Co3Si (P63/mmc), Ni substituting for Co, 1 in 18 | DFT (LDA) | D(E) averaged from about 0.4 eV below to about 0.4 eV above EF: 1.390 states/eV per atom
orthorhombic BeSiN2 (Pna21), Cr substituting for Si, 1 in 8 | DFT-r2SCAN | substitution energy E_sub: 2.98 eV
Ca2Cu3Ga (P6_3/mmc, no. 194) | HISS | D(E) averaged from about 0.4 eV below to about 0.4 eV above EF: 0.308 states/eV per atom
Ta2WMo (P4mm), (110) surface, 9.0 Å film | DFT-r2SCAN | work function φ: 4.74 eV
YMoAs3 (P2_1/m, no. 11) | DFT-PBEsol | formation energy per atom: -0.18 eV atom⁻¹
In4PAs3 (Pmn21), neutral As vacancy (site 2 of 3), 32-atom cell, from the pure elements | DFT-PBEsol (remark: doubtful) | defect formation energy: 2.13 eV
Ce2GeBr2 (P-3m1, no. 164) | rev-vdW-DF2+SOC | net magnetic moment μ: 0.34 μB/atom
PbCd2Te3 (Cm, no. 8) | DFT-HSE06 | theoretical widest gap in the density of states around EF: 1.519 eV | theoretical E_gap (HOMO-LUMO): 1.519 eV